First-principles data

Nb$_{3}$In (Pm-3n, no. 223) by r²SCAN => frequency-pressure slope of the highest phonon mode 1.0 cm-1/GPa, Grüneisen parameter of the highest-frequency mode 0.83, minimum mode Grüneisen parameter for frequencies at or above 50 cm-1 0.83, bulk modulus (K) 161 GPa
Ba2Ta2O7 (Cmcm) by r²SCAN => frequency-pressure slope of the highest phonon mode 5.7 cm-1/GPa, Grüneisen parameter of the highest-frequency mode 0.62, minimum mode Grüneisen parameter for frequencies at or above 50 cm-1 -0.2, bulk modulus (K) 94 GPa